Simulation summary

SnCdTe2 in P3m1 by r²SCAN -> computed E_gap 0.29 eV
BaIn2 in Imma, +1.5% (001) biaxial strain, out-of-plane dimension fixed by HSE06 -> computed E_gap 0.00 eV
Be3HgS3Se in R3m by HSE06 -> computed E_gap 1.13 eV
NiAl2 in Fm-3m by HSE06 -> computed E_gap 0.00 eV